Computed values

Crystal  Symmetry  Theory  Result
Pt2PdK2Se4  Fmmm  HSE06 with spin-orbit coupling  excess of the least direct gap over the band gap with spin-orbit coupling in HSE06 0.00 eV
In2Se3  R3m  HSE06 with spin-orbit coupling  excess of the least direct gap over the band gap with spin-orbit coupling in HSE06 0.13 eV; valley splitting of the valence edge in HSE06 15 meV